Calculated properties

GGA-PBEsol predicts that Fe4AsP [P4mm] (+2.4% biaxial strain in the (001) plane, other dimensions held) has a mean distance to the nearest neighbour of 2.277 Å, a shortest distance from Fe to its first shell of neighbours of 2.243 Å and a longest distance from Fe to its first shell of neighbours of 2.731 Å. GGA-PBE predicts that SiWO$_5$ [I4mm] (at 8 GPa) (remark: doubtful) has a hole mass (harmonic mean over directions) of 1.324 m_e. PET-OMat-S (machine-learned potential) predicts that the potassium copper molybdenum nitride KCuMoN$_2$ [P-4m2] has a formation energy of 0.0 eV per atom. MS2 predicts that GeTeO$_4$ [Cmmm] (at 15 GPa) (remark: doubtful: the gap is so narrow that the bands may be inverted) has a hole mass (harmonic mean over directions) of 0.553 m_e. r²SCAN predicts that MgGeO$_3$ [R32] (-1.6% biaxial strain in the (11-20) plane) has a strain normal to the (11-20) plane of 1.130 %. HSE gives KCO$_2$ [Pbam] a theoretical smallest direct gap of 4.469 eV. rev-vdW-DF2 gives Ge$_2$Sb$_4$Se$_3$Te$_5$ [R3m] (+1.5% biaxial strain in the (0001) plane) a strain normal to the (0001) plane of -1.636 %. GGA-PBE gives the iron gallium phosphide Fe$_3$GaP [Pm-3m] a formation energy of 0.2 eV per atom.